crystal	symmetry	system	method	remark	net magnetization [μB per atom]
HfPdCoGa	F-43m	-	PBEsol	-	0.1
rhombohedral MnRh3O8	#166	-	r2SCAN+rVV10	doubtful	0.0
trigonal VZrS2Se2	#164	at 1 GPa	revTPSS	-	0.2
cubic CrGa	#221	-1.6% uniaxial strain along [111]	MS0	-	0.0